## ScInS2 (space group P63/mmc), (0001) surface
DFT-r2SCAN results
surface energy: 0.07 J/m²

## In₂Te (space group P3̄m1, no. 164)
DFT-r2SCAN results
density: 6.35 g/cm³
energy above competing phases: 39 meV/atom
cohesive energy: 2.64 eV/atom
states at Fermi level: 0.29 per eV per atom
experimental value: In2Te (phase not stated): density 6.47 g/cm³

## ScTiN₂ (space group R3̄m, no. 166)
DFT-r2SCAN results
density: 4.87 g/cm³
energy above competing phases: -1 meV/atom
cohesive energy: 6.64 eV/atom

## pyrite-type ZnSe₂ (space group Pa3̄, no. 205)
HSE06, with r2SCAN's spin-orbit correction results
calculated band gap in the cell: 1.65 eV